Calculated properties

formula & symmetry & method & dense-line contrast of the mask [%] & mask's best-focus shift between two pitches [nm] \\
\hline
Ti7W8 & P42/mnm & Meep, on r2SCAN & 91.0 & 12.2 \\
ZrTiW$_{4}$ & F$\bar{4}$3m & Meep, on r2SCAN & 91.8 & 10.8 \\
Ho2Al3Si2 & C2/m & Meep, on r2SCAN & 91.8 & 13.7 \\
Ca$_{3}$AgO$_{4}$ & Pm$\bar{3}$m & Meep, on r2SCAN & 100 & 15.4 \\
Ba3Ir & P63/mcm & Meep, on r2SCAN & 96.2 & 16.3 \\
Na$_{3}$Cd$_{2}$In$_{9}$ & Immm & Meep, on r2SCAN+rVV10 & 95.7 & 21.1 \\
B2 RhIn & - & Meep, on r2SCAN & 98.8 & 7.2 \\
Ni$_{2}$Ga$_{2}$Si & P$\bar{3}$m1 & Meep, on r2SCAN & 92.9 & 8.3 \\
La$_{3}$BiO & Pm$\bar{3}$m & Meep, on r2SCAN+rVV10 & 93.2 & 13.4 \\
Er$_{2}$NiGe & P2$_{1}$/m & Meep, on r2SCAN & 94.9 & 6.6 \\
La$_{3}$OsSi$_{2}$ & Pnma & Meep, on r2SCAN & 94.2 & 9.5 \\
NiRhGe4 & P4/mmm & Meep, on r2SCAN & 91.2 & 11.8 \\
La$_{2}$C & R$\bar{3}$m & Meep, on r2SCAN & 94.6 & 9.7 \\
CaPr2Sn2 & P4/mbm & Meep, on r2SCAN & 93.0 & 14.0 \\
ScGe$_{2}$ & Cmcm & Meep, on r2SCAN & 92.0 & 10.5 \\
LiSmSn & P6$_{3}$mc & Meep, on r2SCAN & 92.6 & 15.8 \\